Al2NiSc (space group Cmcm, no. 63), (011) top surface, current in that plane and perpendicular to [100], single crystal with fully diffuse surfaces
functional: r²SCAN + a Boltzmann size-effect model
remark: not checked against measurements; its bulk resistivity comes from a calculation that missed its lab check
ρ(295 K) of a square wire, w = h = 5 nm: 68.2 μΩ-cm
ρ(295 K) of a square wire, w = h = 10 nm: 44.5 μΩ-cm
ρ(295 K) of a square wire, w = h = 20 nm: 32.8 μΩ-cm

NiAs-type nickel bismuthide, (10-10) top surface, current in that plane and perpendicular to [-12-10], single crystal with fully diffuse surfaces
functional: r²SCAN + a Boltzmann size-effect model
remark: not checked against measurements; its bulk resistivity comes from a calculation that missed its lab check
ρ(295 K) of a square wire, w = h = 5 nm: 39.8 μΩ-cm
ρ(295 K) of a square wire, w = h = 10 nm: 26.2 μΩ-cm
ρ(295 K) of a square wire, w = h = 20 nm: 18.9 μΩ-cm

Li5Ni3N3 (space group P-62m, no. 189), (11-20) top surface, current in that plane and perpendicular to [0001], single crystal with fully diffuse surfaces
functional: r²SCAN + a Boltzmann size-effect model
remark: not checked against measurements; its bulk resistivity comes from a calculation that missed its lab check
ρ(295 K) of a square wire, w = h = 5 nm: 855 μΩ-cm
ρ(295 K) of a square wire, w = h = 10 nm: 445 μΩ-cm
ρ(295 K) of a square wire, w = h = 20 nm: 240 μΩ-cm

rhodium metal, averaged over orientations, single crystal with fully diffuse surfaces
functional: PBEsol + a Boltzmann size-effect model
remark: not checked against measurements
ρ(295 K) of a square wire, w = h = 5 nm: 10.4 μΩ-cm
ρ(295 K) of a square wire, w = h = 10 nm: 7.17 μΩ-cm
ρ(295 K) of a square wire, w = h = 20 nm: 5.56 μΩ-cm
ρ(295 K) of a square wire, w = h = 50 nm: 4.65 μΩ-cm

A15 Mo3Ge (space group Pm-3n), averaged over orientations, single crystal with fully diffuse surfaces
functional: r²SCAN + a Boltzmann size-effect model
remark: not checked against measurements; its bulk resistivity comes from a calculation that missed its lab check
ρ(295 K) of a square wire, w = h = 5 nm: 33.0 μΩ-cm
ρ(295 K) of a square wire, w = h = 10 nm: 23.7 μΩ-cm
ρ(295 K) of a square wire, w = h = 20 nm: 19.2 μΩ-cm
ρ(295 K) of a square wire, w = h = 50 nm: 16.6 μΩ-cm

ScGe (space group Cmcm), averaged over orientations, single crystal with fully diffuse surfaces
functional: RPBE + a Boltzmann size-effect model
remark: not checked against measurements; its bulk resistivity comes from a calculation that missed its lab check
ρ(295 K) of a square wire, w = h = 5 nm: 106 μΩ-cm
ρ(295 K) of a square wire, w = h = 10 nm: 71.0 μΩ-cm
ρ(295 K) of a square wire, w = h = 20 nm: 53.7 μΩ-cm
ρ(295 K) of a square wire, w = h = 50 nm: 44.1 μΩ-cm

TiNi2Cu (space group Pmmn), (100) top surface, current along [001], single crystal with fully diffuse surfaces, with the a axis shorter than b
functional: r²SCAN + a Boltzmann size-effect model
remark: not checked against measurements; its bulk resistivity comes from a calculation that missed its lab check
ρ(295 K) of a square wire, w = h = 5 nm: 86.3 μΩ-cm
ρ(295 K) of a square wire, w = h = 10 nm: 56.5 μΩ-cm
ρ(295 K) of a square wire, w = h = 20 nm: 41.6 μΩ-cm

Ti2Rh (space group I4/mmm, no. 139), (001) top surface, current along [100], single crystal with fully diffuse surfaces
functional: r²SCAN + a Boltzmann size-effect model
remark: not checked against measurements; its bulk resistivity comes from a calculation that missed its lab check
ρ(295 K) of a square wire, w = h = 5 nm: 38.0 μΩ-cm
ρ(295 K) of a square wire, w = h = 10 nm: 22.8 μΩ-cm
ρ(295 K) of a square wire, w = h = 20 nm: 15.2 μΩ-cm

Al6Re (space group Cmcm, no. 63), (111) top surface, current in that plane and perpendicular to [1-10], single crystal with fully diffuse surfaces
functional: r²SCAN + a Boltzmann size-effect model
remark: not checked against measurements; its bulk resistivity comes from a calculation that missed its lab check
ρ(295 K) of a square wire, w = h = 5 nm: 94.3 μΩ-cm
ρ(295 K) of a square wire, w = h = 10 nm: 69.7 μΩ-cm
ρ(295 K) of a square wire, w = h = 20 nm: 57.3 μΩ-cm

CsCl-type ScAg, (001) top surface, current in that plane and perpendicular to [100], single crystal with fully diffuse surfaces
functional: r²SCAN + a Boltzmann size-effect model
remark: not checked against measurements; its bulk resistivity comes from a calculation that missed its lab check
ρ(295 K) of a square wire, w = h = 5 nm: 29.7 μΩ-cm
ρ(295 K) of a square wire, w = h = 10 nm: 24.4 μΩ-cm
ρ(295 K) of a square wire, w = h = 20 nm: 21.7 μΩ-cm

Pt2Mo-type VNi2, (101) top surface, current along [010], single crystal with fully diffuse surfaces
functional: r²SCAN + a Boltzmann size-effect model
remark: not checked against measurements; its bulk resistivity comes from a calculation that missed its lab check
ρ(295 K) of a square wire, w = h = 5 nm: 27.8 μΩ-cm
ρ(295 K) of a square wire, w = h = 10 nm: 20.5 μΩ-cm
ρ(295 K) of a square wire, w = h = 20 nm: 17.0 μΩ-cm

C40 NbSi2 (space group P6222), (10-11) top surface, current along [-12-10], single crystal with fully diffuse surfaces
functional: r²SCAN + a Boltzmann size-effect model
remark: not checked against measurements; its bulk resistivity comes from a calculation that missed its lab check
ρ(295 K) of a square wire, w = h = 5 nm: 71.2 μΩ-cm
ρ(295 K) of a square wire, w = h = 10 nm: 55.8 μΩ-cm
ρ(295 K) of a square wire, w = h = 20 nm: 47.8 μΩ-cm

hexagonal vanadium diboride, averaged over orientations, single crystal with fully diffuse surfaces
functional: PBEsol + a Boltzmann size-effect model
remark: not checked against measurements; its bulk resistivity comes from a calculation that missed its lab check
ρ(295 K) of a square wire, w = h = 5 nm: 21.2 μΩ-cm
ρ(295 K) of a square wire, w = h = 10 nm: 14.1 μΩ-cm
ρ(295 K) of a square wire, w = h = 20 nm: 10.6 μΩ-cm
ρ(295 K) of a square wire, w = h = 50 nm: 8.52 μΩ-cm

hexagonal rhenium diboride, averaged over orientations, single crystal with fully diffuse surfaces
functional: r²SCAN with spin–orbit coupling + a Boltzmann size-effect model
remark: not checked against measurements; its bulk resistivity comes from a calculation that missed its lab check
ρ(295 K) of a square wire, w = h = 5 nm: 38.7 μΩ-cm
ρ(295 K) of a square wire, w = h = 10 nm: 24.1 μΩ-cm
ρ(295 K) of a square wire, w = h = 20 nm: 16.7 μΩ-cm
ρ(295 K) of a square wire, w = h = 50 nm: 12.3 μΩ-cm

CaNi2Si2 (space group I4/mmm, no. 139), (001) top surface, current in that plane and perpendicular to [100], single crystal with fully diffuse surfaces
functional: r²SCAN + a Boltzmann size-effect model
remark: not checked against measurements; its bulk resistivity comes from a calculation that missed its lab check
ρ(295 K) of a square wire, w = h = 5 nm: 30.0 μΩ-cm
ρ(295 K) of a square wire, w = h = 10 nm: 21.8 μΩ-cm
ρ(295 K) of a square wire, w = h = 20 nm: 17.6 μΩ-cm

LuOs2Si2 (space group I4/mmm, no. 139), (001) top surface, current along [100], single crystal with fully diffuse surfaces
functional: r²SCAN + a Boltzmann size-effect model
remark: not checked against measurements; its bulk resistivity comes from a calculation that missed its lab check
ρ(295 K) of a square wire, w = h = 5 nm: 49.6 μΩ-cm
ρ(295 K) of a square wire, w = h = 10 nm: 35.1 μΩ-cm
ρ(295 K) of a square wire, w = h = 20 nm: 27.8 μΩ-cm

ZrNi2Al5 (space group I4/mmm, no. 139), (001) top surface, current along [100], single crystal with fully diffuse surfaces
functional: r²SCAN + a Boltzmann size-effect model
remark: not checked against measurements; its bulk resistivity comes from a calculation that missed its lab check
ρ(295 K) of a square wire, w = h = 5 nm: 34.1 μΩ-cm
ρ(295 K) of a square wire, w = h = 10 nm: 22.6 μΩ-cm
ρ(295 K) of a square wire, w = h = 20 nm: 16.7 μΩ-cm

NiB (space group Cmcm), (100) top surface, current in that plane and perpendicular to [001], single crystal with fully diffuse surfaces
functional: r²SCAN + a Boltzmann size-effect model
remark: not checked against measurements; its bulk resistivity comes from a calculation that missed its lab check
ρ(295 K) of a square wire, w = h = 5 nm: 37.0 μΩ-cm
ρ(295 K) of a square wire, w = h = 10 nm: 22.7 μΩ-cm
ρ(295 K) of a square wire, w = h = 20 nm: 15.7 μΩ-cm

Ca2MgPt2 (space group Immm, no. 71), averaged over orientations, single crystal with fully diffuse surfaces
functional: RPBE + a Boltzmann size-effect model
remark: not checked against measurements; its bulk resistivity comes from a calculation that missed its lab check
ρ(295 K) of a square wire, w = h = 5 nm: 41.6 μΩ-cm
ρ(295 K) of a square wire, w = h = 10 nm: 25.5 μΩ-cm
ρ(295 K) of a square wire, w = h = 20 nm: 17.3 μΩ-cm
ρ(295 K) of a square wire, w = h = 50 nm: 12.3 μΩ-cm

CrB-type HfAl, (100) top surface, current along [001], single crystal with fully diffuse surfaces
functional: r²SCAN + a Boltzmann size-effect model
remark: not checked against measurements; its bulk resistivity comes from a calculation that missed its lab check
ρ(295 K) of a square wire, w = h = 5 nm: 62.9 μΩ-cm
ρ(295 K) of a square wire, w = h = 10 nm: 50.3 μΩ-cm
ρ(295 K) of a square wire, w = h = 20 nm: 43.4 μΩ-cm

δ-dinickel silicide, (001) top surface, current along [010], single crystal with fully diffuse surfaces
functional: r²SCAN + a Boltzmann size-effect model
remark: not checked against measurements; its bulk resistivity comes from a calculation that missed its lab check
ρ(295 K) of a square wire, w = h = 5 nm: 38.8 μΩ-cm
ρ(295 K) of a square wire, w = h = 10 nm: 27.5 μΩ-cm
ρ(295 K) of a square wire, w = h = 20 nm: 21.8 μΩ-cm

rutile-type iridium oxide, (100) top surface, current along [001], single crystal with fully diffuse surfaces
functional: r²SCAN + a Boltzmann size-effect model
remark: not checked against measurements; its bulk resistivity comes from a calculation that missed its lab check
ρ(295 K) of a square wire, w = h = 5 nm: 48.3 μΩ-cm
ρ(295 K) of a square wire, w = h = 10 nm: 30.0 μΩ-cm
ρ(295 K) of a square wire, w = h = 20 nm: 20.9 μΩ-cm

lutetium monosilicide (space group Cmcm, no. 63), (101) top surface, current in that plane and perpendicular to [10-1], single crystal with fully diffuse surfaces
functional: r²SCAN + a Boltzmann size-effect model
remark: not checked against measurements; its bulk resistivity comes from a calculation that missed its lab check
ρ(295 K) of a square wire, w = h = 5 nm: 117 μΩ-cm
ρ(295 K) of a square wire, w = h = 10 nm: 72.1 μΩ-cm
ρ(295 K) of a square wire, w = h = 20 nm: 50.3 μΩ-cm

MoPt2 (space group Immm, no. 71), (010) top surface, current in that plane and perpendicular to [100], single crystal with fully diffuse surfaces
functional: PBEsol + a Boltzmann size-effect model
remark: not checked against measurements; its bulk resistivity comes from a calculation that missed its lab check; the lattice has imaginary phonons at 295 K in one or more functionals
ρ(295 K) of a square wire, w = h = 5 nm: 61.1 μΩ-cm
ρ(295 K) of a square wire, w = h = 10 nm: 42.5 μΩ-cm
ρ(295 K) of a square wire, w = h = 20 nm: 33.3 μΩ-cm

Ta3B2 (space group P4/mbm, no. 127), (101) top surface, current in that plane and perpendicular to [010], single crystal with fully diffuse surfaces
functional: r²SCAN + a Boltzmann size-effect model
remark: not checked against measurements; its bulk resistivity comes from a calculation that missed its lab check
ρ(295 K) of a square wire, w = h = 5 nm: 44.0 μΩ-cm
ρ(295 K) of a square wire, w = h = 10 nm: 27.1 μΩ-cm
ρ(295 K) of a square wire, w = h = 20 nm: 18.4 μΩ-cm

CsCl-type ruthenium monosilicide (space group Pm-3m, no. 221), (111) top surface, current in that plane and perpendicular to [10-1], single crystal with fully diffuse surfaces
functional: r²SCAN + a Boltzmann size-effect model
remark: not checked against measurements; its bulk resistivity comes from a calculation that missed its lab check
ρ(295 K) of a square wire, w = h = 5 nm: 36.7 μΩ-cm
ρ(295 K) of a square wire, w = h = 10 nm: 21.0 μΩ-cm
ρ(295 K) of a square wire, w = h = 20 nm: 12.9 μΩ-cm

CaPd2P2 (space group I4/mmm, no. 139), (101) top surface, current along [010], single crystal with fully diffuse surfaces
functional: r²SCAN + a Boltzmann size-effect model
remark: not checked against measurements; its bulk resistivity comes from a calculation that missed its lab check
ρ(295 K) of a square wire, w = h = 5 nm: 66.6 μΩ-cm
ρ(295 K) of a square wire, w = h = 10 nm: 49.2 μΩ-cm
ρ(295 K) of a square wire, w = h = 20 nm: 40.0 μΩ-cm

η2-CuAl (space group C2/m, no. 12), averaged over orientations, single crystal with fully diffuse surfaces
functional: RPBE + a Boltzmann size-effect model
remark: not checked against measurements; its bulk resistivity comes from a calculation that missed its lab check
ρ(295 K) of a square wire, w = h = 5 nm: 31.2 μΩ-cm
ρ(295 K) of a square wire, w = h = 10 nm: 18.4 μΩ-cm
ρ(295 K) of a square wire, w = h = 20 nm: 11.9 μΩ-cm
ρ(295 K) of a square wire, w = h = 50 nm: 7.93 μΩ-cm

CaCu5-type YCu5 (space group P6/mmm, no. 191), (10-10) top surface, current along [0001], single crystal with fully diffuse surfaces
functional: r²SCAN + a Boltzmann size-effect model
remark: not checked against measurements; its bulk resistivity comes from a calculation that missed its lab check
ρ(295 K) of a square wire, w = h = 5 nm: 13.6 μΩ-cm
ρ(295 K) of a square wire, w = h = 10 nm: 9.41 μΩ-cm
ρ(295 K) of a square wire, w = h = 20 nm: 7.31 μΩ-cm

YPd (space group Cmcm, no. 63), averaged over orientations, single crystal with fully diffuse surfaces
functional: r²SCAN with spin–orbit coupling + a Boltzmann size-effect model
remark: not checked against measurements; its bulk resistivity comes from a calculation that missed its lab check
ρ(295 K) of a square wire, w = h = 5 nm: 49.2 μΩ-cm
ρ(295 K) of a square wire, w = h = 10 nm: 33.1 μΩ-cm
ρ(295 K) of a square wire, w = h = 20 nm: 25.1 μΩ-cm
ρ(295 K) of a square wire, w = h = 50 nm: 20.6 μΩ-cm

SrCu2Ga (space group R-3m, no. 166), (11-20) top surface, current along [1-10-1], single crystal with fully diffuse surfaces
functional: r²SCAN + a Boltzmann size-effect model
remark: not checked against measurements; its bulk resistivity comes from a calculation that missed its lab check
ρ(295 K) of a square wire, w = h = 5 nm: 197 μΩ-cm
ρ(295 K) of a square wire, w = h = 10 nm: 133 μΩ-cm
ρ(295 K) of a square wire, w = h = 20 nm: 100 μΩ-cm

NiAs-type AuSn, (0001) top surface, current in that plane and perpendicular to [11-20], single crystal with fully diffuse surfaces
functional: r²SCAN + a Boltzmann size-effect model
remark: not checked against measurements; its bulk resistivity comes from a calculation that missed its lab check
ρ(295 K) of a square wire, w = h = 5 nm: 33.7 μΩ-cm
ρ(295 K) of a square wire, w = h = 10 nm: 22.1 μΩ-cm
ρ(295 K) of a square wire, w = h = 20 nm: 16.3 μΩ-cm